| Formula | Symmetry | Case | Method | Remark | Result |
|---|---|---|---|---|---|
| Al2Fe3Si3 | P-1 | substitutional Br impurity at the Si site (6-fold site), 1-in-12 replacement | r2SCAN+rVV10 | doubtful | total magnetization of the cell 1 μB; largest local magnetic moment (spin contribution) 1.396 μB |
| CuMnTe2 | P-4m2 | substitutional Cd impurity at the Mn site, 25% Cd doping | LDA | doubtful: the smearing may have much effect on the result | total magnetization of the cell 11.28 μB |
| Mg3ZnO4 | R3m | N substituting for O (site 1 of 8), 4.17% N | PBEsol | - | total magnetization of the cell 1 μB; largest local magnetic moment (spin contribution) 0.339 μB |
| AuCoNa4O5 | Cmcm | neutral O vacancy (3-fold site), cell size N_atoms = 44 | r²SCAN | - | total magnetization of the cell 14 μB; largest local magnetic moment (spin contribution) 2.808 μB |